DFT results

Task: estimate the r2SCAN result for 1T-palladium ditelluride (remark: without LO-TO splitting).
Answer: highest optical phonon frequency at Γ 179 cm⁻¹

Q: What does PBE give for Au2AlPbO4 (space group P-6m2) (+1% biaxial strain in the (0001) plane)?
A: The lattice parameter a is 3.216 Å, the c-axis lattice parameter is 25.72 Å, the calculated density is 9.979 g cm⁻³, the nearest-neighbor distance averaged over all atoms is 2.082 Å, the shortest Al–neighbor distance in the first coordination shell is 2.050 Å and the longest Al bond length in the first coordination shell is 2.051 Å.

Q: What does PBE give for RuIr (space group P-3m1) (remark: doubtful: it includes the strain energy of another functional's geometry)?
A: The E_f is -0.01 eV per atom.

Q: What does PBE give for rhombohedral LN (space group R3c) (ε_[0001] = -1.2%, uniaxial)?
A: The average transverse strain is 0.301 %.

Q: What does PBEsol give for orthorhombic Hf₂ZrTiO₈ (space group Cmmm) (+2.4% biaxial strain parallel to (010), zero out-of-plane strain) (remark: without LO-TO splitting)?
A: The highest optical phonon frequency at Γ is 747 cm⁻¹.

Task: estimate the LDA result for orthorhombic GaBAsSb (space group Pmm2) (remark: without LO-TO splitting).
Answer: highest optical phonon frequency at Γ 572 cm⁻¹

Task: estimate the PBEsol result for La4Zr3O12 (space group R-3).
Answer: lattice parameter a 5.805 Å, c-axis lattice parameter 26.39 Å, calculated density 6.606 g cm⁻³, nearest-neighbor distance averaged over all atoms 2.139 Å, shortest La–neighbor distance in the first coordination shell 2.398 Å and longest La bond length in the first coordination shell 2.530 Å

Task: estimate the MACE-MPA-0 (machine-learned potential) result for monoclinic In₂GaAlS₆ (space group Cm) (remark: without LO-TO splitting).
Answer: highest optical phonon frequency at Γ 396 cm⁻¹